{"formula": "glassy Nb2O5", "case": "reaction Nb-O + CH3OH → Nb-OCH3 + H-O of one molecule with one Nb-O bond, local geometry of one bond selected for a low transition state: length 3.39 Å, Nb–O–Nb angles involving it 113° and 134°, 5 O nearest neighbours at the attacked Nb, 2 Nb at the leaving O", "xc": "transition-state theory on r2SCAN+rVV10", "remark": "not checked against measurements; a learned potential made the glass; other bonds change too; the search is unsure in glasses with a metal; rough, as the saddle's unstable mode wasn't resolved; the attacked bond doesn't fully break; counted from a lower form of the glass; no tunnelling or back reaction", "log10 per-bond rate (s⁻¹, equilibrated with 1 bar of gas, 400 °C)": 6.8, "log10 per-bond rate (s⁻¹, equilibrated with 1 bar of gas, 900 °C)": 5.4}
{"formula": "gas-phase dissociative electron attachment e⁻ + ScCl3(PMe3) → ScCl2(PMe3)⁻ + Cl", "xc": "ωB97M-V//ωB97X-D3(BJ)", "remark": "not checked against measurements", "0 K thermochemical limit for the reaction [eV]": 4.92}
{"formula": "gaseous TeH(NEt2)", "case": "name: (diethylamido)hydridotellurium", "xc": "binary-encounter-Bethe (BEB) theory on Hartree-Fock orbitals with an ωB97M-V threshold", "remark": "this method missed its lab check", "peak electron-impact total ionization cross section (TICS) [Å²]": 18.2}
{"formula": "organosilicate glass (SiCOH) with CH3/Si = 1/3 (Si30C10O55H30 model)", "case": "reaction Si-O + H2S → Si-SH + H-O of one molecule with one Si-O bond, typical-bond average, N = 3", "xc": "r2SCAN+rVV10", "remark": "this method missed its lab check on reaction energies; the glass is a bond-switching model; at some sites the attacked bond doesn't fully break", "energy change on reaction, starting from the free gas and the gas-free glass (negative when favoured) [eV]": 1.32}
{"formula": "reaction MoO2(acac)2* → MoO2(CH3C(O)CHC(CH2)O)(acac)* + H* on Mo(321) precovered with 9.0 NH per nm²", "case": "1.67 nm² cell, acac: acetylacetonate", "xc": "rev-vdW-DF2", "remark": "the layer rearranges into a higher form than its reference, and a lower one may exist; the search may have missed a lower arrangement of the layer", "breaking C-H bond distance at the TS [Å]": 1.37, "magnitude of the TS imaginary frequency with the slab atoms held fixed [1/cm]": 813, "total net Bader charge of the adsorbed species in the TS geometry [e]": -2.33, "ΔZPE‡ (forward) [eV]": -0.14}
{"formula": "alpha-Al2O3", "sg": "R-3c", "case": "Ga on Al's site next to interstitial Cu, charge +3, spin 1, about C1 symmetry, nucleus: O with 4 Al at 1.91 to 2.13 Å and 1 Cu at 1.92 Å, 1.92 Å from the atom with the most spin", "xc": "r2SCAN on HSE06 geometries", "¹⁷O NQCC [MHz]": -3.29, "atomic spin population (Voronoi partitioning) [electrons]": 0.158}
{"formula": "monoclinic HfO2", "sg": "P2_1/c, #14", "case": "H_i–In_Hf pair, spin-polarized, total moment 0 μB at charge state 0 and 1 μB at charge state -1", "xc": "HSE", "remark": "one charge is never the lowest (negative U); the host also self-traps holes; such energies were too low in their lab check", "vertical luminescence energy for valence-band hole capture, initial defect charge -1 [eV]": 4.60}
{"formula": "IrAl", "sg": "Pm-3m, #221", "case": "osmium diffusion by exchange with a vacancy, Ir-site substitutional–vacancy pair, vacancy also on the Ir site", "xc": "r²SCAN", "QTAIM (Bader) net atomic charge of Os at the saddle point [e]": -1.72, "local magnetic moment on Os in the transition state [μB]": 0, "defect relaxation volume in the saddle-point configuration [Å3]": 2.0, "d_min(Os-Al) at the TS [Å]": 2.33, "d_min(Os-Ir) at the TS [Å]": 2.60}
{"formula": "Ti2AlN", "sg": "P63/mmc", "case": "C trapped at a vacancy of Al, C next to 3 Ti and 2 Al", "xc": "RPBE on rescaled r2SCAN geometries", "remark": "not checked against measurements; the lowest interstitial has a host atom off its site, which may take a high barrier to reach; in the undisturbed crystal it would dissolve less, bind to vacancies more strongly and perhaps move faster; a site further from the vacancy may bind it more", "vacancy trapping energy of interstitial carbon neglecting zero-point energy (positive when trapping is favorable) [eV]": -0.20, "energy released when the vacancy captures an interstitial C atom (positive if exothermic, with r²SCAN zero-point correction) [eV]": -0.15}
{"formula": "otherwise Cl-covered Ge(001)-2×1", "case": "reaction SnCl4(g) → SnCl3* + Cl* (dissociative adsorption) at the two atoms of one dimer (bare Ge and bare Ge), 2.56 nm² cell", "xc": "rev-vdW-DF2//r2SCAN+rVV10", "remark": "not checked against measurements", "precursor-state adsorption energy before reaction (negative = bound) [eV]": -0.65, "energy of reaction, from isolated reactants to product [eV]": -1.48}
{"formula": "gas-phase oxidative addition Ir(hfac)(CO) + N2H4 → Ir(hfac)(NH2)2(CO)", "case": "hfac: hexafluoroacetylacetonate", "xc": "ωB97M-V//ωB97X-D3(BJ)", "remark": "this method missed its lab check on activation energies; spin-contaminated", "singlet TS enthalpy relative to isolated reactants (T = 298 K) [kJ mol⁻¹]": -6.4}
{"formula": "Si(100)-(2×1):Cl with one Cl per dimer Si atom", "case": "one impact of a neutral 75 eV Ar atom, impact along the surface normal, aimed at 0.1 Å from the centre of the broadest gap between the top-lying atoms, b = 1.90 Å relative to Si 1.2 Å below the top and b = 0.15 Å relative to Si 2.5 Å below the top, slab at 0 K, at the peak of the force on the projectile", "xc": "r²SCAN", "remark": "not checked against measurements; one trajectory, not a mean", "system potential energy measured from that of the unperturbed target and the free projectile [eV]": 34.83}
{"formula": "oxygen vacancy (V_O) in the vicinity of the HfSiO4/Si(001) interface", "case": "0.7 Å into the amorphous HfSiO4 from interface 2, the lower (001) face of Si against HfSiO4, total charge +1, reaction: H in the O vacancy → the vacancy + H on a nearby anion", "xc": "r²SCAN", "remark": "one path at one site in one model; only H's modes are counted; not checked against measurements", "change in forward barrier height due to zero-point energy, for hydrogen [eV]": -0.066, "ZPE correction to the forward barrier (D) [eV]": -0.047, "ΔZPE of the reverse barrier with hydrogen [eV]": -0.165, "ZPE correction to the reverse activation energy (D) [eV]": -0.117, "ΔE_ZPE (reaction, H) [eV]": 0.099, "ZPE correction to the reaction energy (D) [eV]": 0.070}
{"formula": "a-InGaZnO4 surface with an areal OH density of 6.9 × 10¹⁴ cm⁻²", "case": "reaction O-H* + O-TaCl4* → (O)2TaCl3* + HCl (later ligand exchange; following O-H* + TaCl5 → O-TaCl4* + HCl; the grafted Ta is bonded to one O and one OH of the surface), 1.16 nm² surface cell", "xc": "HSE06-D3(BJ)//r2SCAN+rVV10", "remark": "r2SCAN+rVV10 missed its lab check on barriers; a lower path may exist; one patch of a glass that a learned potential made", "activation energy [eV]": 0.81, "backward activation energy from the adsorbed product complex [eV]": 0.17, "maximum rise in energy from any state to a later one on the full reaction and desorption profile [eV]": 0.88}
{"formula": "hydroxylated α-cristobalite SiO2(101) (single silanols, 4.9 OH/nm²)", "case": "reaction O-BCl2* + H2O2 → O-BCl(OOH)* + HCl (co-reactant's ligand exchange; following O-H* + BCl3 → O-BCl2* + HCl; the grafted B is bonded to one O of the surface), 1.63 nm² surface cell", "xc": "transition-state theory on HSE06-D3(BJ)//r2SCAN+rVV10 with a ωB97M-V cluster correction", "remark": "r2SCAN+rVV10 missed its lab check on barriers", "log10 of the pseudo-first-order rate constant (s⁻¹) for reaction of a free site with the gas at 1 Torr and 100 °C": 4.2, "log10 of the pseudo-first-order rate constant (s⁻¹) for reaction of a free site with the gas at 1 Torr and 200 °C": 3.2, "log10 of the pseudo-first-order rate constant (s⁻¹) for reaction of a free site with the gas at 1 Torr and 300 °C": 2.5, "log10 of the pseudo-first-order rate constant (s⁻¹) for reaction of a free site with the gas at 1 Torr and 400 °C": 2.1, "lg(k/s⁻¹) for passage over the barrier from the adsorbed state at 100 °C": 7.4, "lg(k/s⁻¹) for passage over the barrier from the adsorbed state at 200 °C": 8.4}
{"formula": "a-InZnO (In:Zn = 1:1)", "case": "O atom (bonded to 4 In; 3.91 Å from the defect) at an O vacancy (charge +2; the missing O was bonded to 2 In and 2 Zn; nearest metals In at 2.1 Å, In at 2.2 Å, Zn at 2.4 Å, Zn at 2.7 Å and Zn at 3.3 Å)", "xc": "LAK on r2SCAN geometries", "remark": "such values missed their lab check; a learned potential made the glass; the sign means little, as η is near 1", "¹⁷O quadrupole coupling C_Q (eQV_zz/h) [MHz]": -1.79}
{"formula": "subsurface interstitial Cl under the Ti(0001) surface", "case": "1.9 Cl atoms/nm², most stable site 2.15 to 4.3 Å deep", "xc": "r2SCAN+rVV10 on rescaled rev-vdW-DF2 geometries", "remark": "the same calculation in rev-vdW-DF2 missed its lab check on pure metals; magnetic, but relaxed without spin", "energy change on inserting one Cl atom into the solid from gaseous HCl with evolution of ½ H2 gas (negative if energy is released) [eV]": -0.29, "energy relative to the adsorbed state Cl* [eV]": 2.86}
{"formula": "Ru", "sg": "P6_3/mmc, #194", "case": "Mn impurity on the (0001) surface, unreconstructed vicinal (01-19) surface, close-packed B steps (triangular microfacet) alternating with A steps, mean terrace width 10.5 Å, Mn substituting for a surface Ru atom at the terrace center, one Mn per 8.1 Å of step length", "xc": "GGA-PBEsol", "local magnetic moment on Mn [μB]": 3.1}
{"formula": "Bi3SbTe6", "sg": "R-3m, #166", "case": "H_Te center, ordered alloy, 6c site with 3 Bi nearest neighbors at an average distance of 3.07 Å", "xc": "HSE", "remark": "spin-orbit coupling matters here, and is left out; a charge may not be stable; this method missed its lab check", "charge-state transition level (3+/+) referenced to the VBM [eV]": 0.04, "charge-state transition level (3+/+) under the CBM [eV]": 0.68}
{"formula": "TS2 for Ge–O bond cleavage in GeH(SiH3)2-OH (SiGe cluster model) by aqueous HF2⁻", "case": "3 further explicit waters, etchant at 1 mol/L, associative path; at this point: 2 H transfers", "xc": "B3LYP-D4/C-PCM", "length of the Ge–O bond to the leaving group [Å]": 2.035, "magnitude of the imaginary vibrational frequency [1/cm]": 821}
{"formula": "bare wurtzite ZnO(10-10)", "case": "C atom (in C3H7O; bonded to H, O and 2 C) of the adsorbed product of the step Ti(OiPr)4 → Ti(OiPr)3* + OiPr*, coverage 0.75 per nm²", "xc": "PBEsol ΔSCF on r2SCAN+rVV10 geometries", "remark": "not checked against measurements; the product may have lower forms", "core-level C 1s binding-energy shift (relative to C bonded to H, O and 2 C in gaseous Ti(OiPr)4) [eV]": -0.88}
{"formula": "beta-Ga2O3", "sg": "C2/m, #12", "case": "Sn_Ga–Be_Ga pair, charge +1, spin 1/2, on the Ga site with 4 O at a mean 1.84 Å and the Ga site with 6 O at a mean 2.00 Å, about Cs symmetry, nucleus: Ga with 4 O at 1.83 to 1.88 Å, 4.39 Å from the atom with the most spin", "xc": "DD-PBE0 on HSE06 geometries", "⁶⁹Ga quadrupole coupling constant [MHz]": 17.9, "atomic spin population (Voronoi partitioning) [electrons]": 0.000}
{"formula": "3C-SiC", "sg": "F-43m, #216", "case": "Cu_Si center, 3C polytype, charge -2, spin 1/2, about C1 symmetry, nucleus: Cu with 4 C at 2.01 to 2.04 Å, part of the defect and with the most spin", "xc": "DD-PBE0 on HSE06 geometries", "atomic spin population (Voronoi partitioning) [electrons]": 0.403}
{"formula": "layered hexagonal GaN doped with 16.7 cat% In, held flat", "case": "in-plane lattice fixed to that of wurtzite (0001) at +3% biaxial strain, one Ga40In8N48 special quasirandom structure", "xc": "DFT-LDA", "remark": "not checked against measurements", "lattice parameter a [Å]": 3.307, "unit-cell edge c [Å]": 4.832}